The (11-20) surface of V4ZnAlC2 (vanadium zinc aluminum carbide) in No. 187 (slab thickness = 7.2 Å) was studied in HSE06 (remark: doubtful: it includes the strain energy of another functional's geometry), where its specific surface energy equals 2.9 J/m^2. Within HSE06, HfZr3CN3(110) surface in No. 99 (slab thickness = 4.6 Å) (remark: doubtful: it includes the strain energy of another functional's geometry) is found to have a specific surface energy of 1.7 J/m^2. Within r2SCAN, intermetallic Ti3Mo2Pt(110) surface in No. 123 (slab thickness = 6.7 Å) is found to have a specific surface energy of 2.3 J/m^2. The (11-20) surface of SrMg2P2 (strontium magnesium phosphide) in No. 164 (slab thickness = 12.8 Å) was studied in SevenNet-l3i5 (machine-learned potential), where its specific surface energy equals 0.8 J/m^2. Within HSE12s, the (100) surface of RbCuFCl2 in I4/mcm (3.6 Å film) (remark: doubtful: it includes the strain energy of another functional's geometry) is found to have a specific surface energy of 0.2 J/m^2. Within SevenNet-l3i5 (machine-learned potential), intermetallic Ti3W3Al2(10-10) surface in No. 155 (slab thickness = 10.2 Å) is found to have a specific surface energy of 2.7 J/m^2. Within HSE06, ordered InTe0.4Se0.2S0.4(11-20) surface in No. 166 (slab thickness = 4.1 Å) (remark: doubtful: it includes the strain energy of another functional's geometry) is found to have a specific surface energy of 0.1 J/m^2. Within r2SCAN, intermetallic LaZn2In(001) surface in No. 51 (slab thickness = 7.7 Å) is found to have a specific surface energy of 0.6 J/m^2. intermetallic Pd5Zn4Al(110) surface in No. 123 (slab thickness = 8.6 Å) was studied in HISS (remark: doubtful: it includes the strain energy of another functional's geometry), where its specific surface energy equals 1.3 J/m^2. Within PBEsol, BeZn4Se3Te2(100) surface in No. 44 (slab thickness = 8.1 Å) is found to have a specific surface energy of 0.4 J/m^2. Within HSE06, ScGeO(100) surface in No. 129 (slab thickness = 3.7 Å) (remark: doubtful: it includes the strain energy of another functional's geometry) is found to have a specific surface energy of 0.9 J/m^2. Within BEEF-vdW, the (001) surface of NbVMo3 in Cmcm (4.4 Å film) (remark: doubtful: it includes the strain energy of another functional's geometry) is found to have a specific surface energy of 2.7 J/m^2. Within PET-OMAD-S (machine-learned potential), the (110) surface of Mg2ZrTi in P4mm (8.4 Å film) is found to have a specific surface energy of 1.2 J/m^2. Within HSE06, intermetallic Mg2ScZn(100) surface in No. 139 (slab thickness = 9.0 Å) (remark: doubtful: it includes the strain energy of another functional's geometry) is found to have a specific surface energy of 1.1 J/m^2. Within PBEsol, the (100) surface of RbCuCl3 (rubidium copper chloride) in No. 140 (slab thickness = 3.5 Å) is found to have a specific surface energy of 0.1 J/m^2. RbAgH2Br4(010) surface in No. 23 (slab thickness = 12.1 Å) was studied in LDA (remark: doubtful: it includes the strain energy of another functional's geometry), where its specific surface energy equals 0.2 J/m^2.